Computed values

1. amorphous SiO$_{2}$ surface with an OH density of 4.1 nm⁻², reaction O-[C3H9Si]* + Mn(iPr-amd)2 → O-Mn(iPr-amd)* + [C3H9Si]iPr-amd (Mn(iPr-amd)2 = bis(N,N'-diisopropylacetamidinato)manganese) at a full inhibitor layer of (dimethylamino)trimethylsilane (bound by SiMe3(NMe2) + H* → SiC3H9* + C2H7N; 2.8 per nm²), lateral cell area 1.45 nm², under 10 Pa of gas: transition-state theory on HSE06-D3(BJ)//r²SCAN+rVV10 (remark: not checked against measurements; a higher saddle may lie on the way; an unconfirmed saddle; one patch of a glass that a learned potential made; the slab has a lower form; with estimated vibrations) lg(r$_{net}$ / s⁻¹) per site, competing pathways excluded, T = 150 °C -41.1, lg(r$_{net}$ / s⁻¹) per site, competing pathways excluded, T = 250 °C -34.5, lg(r$_{net}$ / s⁻¹) per site, competing pathways excluded, T = 350 °C -30.1